Calculated properties

| formula | symmetry | theory | formation energy [eV per atom] |
|---|---|---|---|
| monoclinic Zr3ZnAl3 intermetallic | C2/m, monoclinic | r2SCAN | -0.5 |